First-principles data

When orthorhombic Pd3Be [Cmcm, No. 63] is calculated with r²SCAN, the width of the hyperbolic region is 0.00 eV and the mean interband ε″ (800–2500 nm) is 37.

We ran r²SCAN on hexagonal Ni6BAs2 [P-62m, No. 189] and found that its average net Bader charge per Ni atom is 0.14 e, its average net Bader charge per B atom is -0.28 e and its average net Bader charge per As atom is -0.27 e.

We ran r2SCAN+rVV10 on orthorhombic Tl2TeOF4 [Cmcm, No. 63] and found that its principal EFG component Vzz at the Te site is -77.5 ×10²¹ V/m², its EFG asymmetry parameter η at the Te site is 0.00, its principal EFG component Vzz at the O site is 13.3 ×10²¹ V/m², its EFG asymmetry parameter η at the O site is 0.01, its O NQCC (absolute value) is 8.25 MHz and its highest O NQR frequency is 2.48 MHz.

When inverse spinel NiFe2O4 [Imma, No. 74] is calculated with r2SCAN+U, the K/μ is 2.61, the longitudinal sound velocity is 7.49 km/s, the shear sound velocity is 3.77 km/s, the average acoustic velocity is 4.23 km/s, the TD is 576 K and the κph,min is 1.8 W/m-K. Experimentally, NiFe2O4 (spinel, Fd-3m) has a longitudinal speed of sound of 7.23 km/s (polycrystal) and a transverse speed of sound of 3.66 km/s (polycrystal).

When Sr5RhAg2 [C2/c] is calculated with r²SCAN, the shortest Sr–Rh bond length is 2.95 Å and the shortest Sr–Ag bond length is 3.23 Å.

We ran r²SCAN on tetragonal Y2ZrInC [P4/mmm, No. 123] and found that its average QTAIM atomic volume of Y is 16.4 Å³, its average QTAIM atomic volume of Zr is 19.0 Å³, its average QTAIM atomic volume of In is 40.5 Å³ and its average QTAIM atomic volume of C is 17.8 Å³.

We ran r²SCAN on rhombohedral LuBiO3 [R-3, No. 148] and found that its average electron effective mass is 0.75 m₀.

We ran r²SCAN on rhombohedral Mg2AgAl3 [R-3m, No. 166] and found that its n(Ag 4d) per atom summed over filled states is 9.7, its normalized first moment of the occupied Ag 4d projected density of states about EF is -6.31 eV, its n(Al 3p) per atom summed over filled states is 2.8 and its normalized first moment of the occupied Al 3p projected density of states about EF is -3.77 eV.

When hexagonal Sr5O(PO4)3 [P63/m, No. 176] is calculated with r²SCAN, the convex hull distance ΔE_hull is 23 meV/atom, the E_coh is 5.73 eV atom⁻¹ and the calculated density is 4.06 g/cm3.

We ran r²SCAN on hexagonal MnNi6Sb [P-6m2, No. 187] and found that its bulk modulus is 179 GPa.

When hexagonal LaCo4Cu [P-6m2, No. 187] is calculated with r²SCAN, the formation enthalpy is 0.06 eV atom⁻¹.

When monoclinic Sr2ZrVO6 [P21/c, No. 14] is calculated with r2SCAN+U, the average spin moment per V atom including induced moments is 1 μ_B.

We ran r²SCAN on orthorhombic Na2PdSe2 [Immm, No. 71] and found that its electron mass parallel to the b-axis is 0.24 m₀, its a-axis electron effective mass is 0.25 m₀ and its conduction-band effective mass along c is 30 m₀.

We ran r²SCAN on the 193Ir Mössbauer effect in monoclinic La2MgIr2 [C2/c, No. 15] and found that its Ir isomer shift relative to Ir metal is 1.83 mm/s.

When tetragonal MgRu2Sn [P4/mmm, No. 123] is calculated with r²SCAN, the unscreened Drude plasma frequency ħω_p is 6.06 eV, the position of the lowest plasmon resonance is 19.24 eV, the solar absorptance of an opaque sample is 39 %, the daylight transmission at 10 nm thickness is 34 %, the width of the hyperbolic region is 0.00 eV and the mean interband ε″ (800–2500 nm) is 14.

We ran r²SCAN on Ti8VSn2 [Immm] and found that its average QTAIM atomic volume of Ti is 14.6 Å³, its average QTAIM atomic volume of V is 20.0 Å³ and its average QTAIM atomic volume of Sn is 29.7 Å³.

When Y2CoNiSn4 [Pm] is calculated with r²SCAN (remark: metallic, and in good metals electrons carry most of the heat), the K/μ is 2.54, the longitudinal sound velocity is 4.16 km/s, the shear sound velocity is 2.11 km/s, the average acoustic velocity is 2.37 km/s, the TD is 251 K and the κph,min is 0.59 W/m-K.

We ran r²SCAN on rhombohedral InTiSe2 [R-3m, No. 166] and found that its principal EFG component Vzz at the In site is 7.13 ×10²¹ V/m², its EFG asymmetry parameter η at the In site is 0.00, its In NQCC (absolute value) is 133 MHz, its highest In NQR frequency is 22.2 MHz, its principal EFG component Vzz at the Ti site is -2.38 ×10²¹ V/m² and its EFG asymmetry parameter η at the Ti site is 0.00.

When hexagonal GdNi5 [P6/mmm, No. 191] is calculated with r²SCAN, the principal EFG component Vzz at the Gd site is 12.1 ×10²¹ V/m², the EFG asymmetry parameter η at the Gd site is 0.00, the Gd NQCC (absolute value) is 370 MHz and the highest Gd NQR frequency is 185 MHz.

When hexagonal DyHCl2 [P63/mmc, No. 194] is calculated with HSE (remark: 4f levels left out), the calculated E_gap is 5.39 eV.

We ran r2SCAN+rVV10 on monoclinic C5H4O2N2 [P21, No. 4] and found that its formation enthalpy is -0.28 eV atom⁻¹.

When tetragonal Nb14WMn [P4/mmm, No. 123] is calculated with r²SCAN, the Mn spin moment magnitude (with SOC) is 3.44 μ_B.

We ran r2SCAN+rVV10 on triclinic CsPuGeSe4 [P-1, No. 2] and found that its average QTAIM atomic volume of Cs is 38.7 Å³, its average QTAIM atomic volume of Pu is 21.8 Å³, its average QTAIM atomic volume of Ge is 14.7 Å³ and its average QTAIM atomic volume of Se is 35.5 Å³.

When tetragonal MgTa2Ru3 [P4/mmm, No. 123] is calculated with r²SCAN, the shortest Ta–Ru bond length is 2.62 Å and the shortest Mg–Ru bond length is 2.80 Å.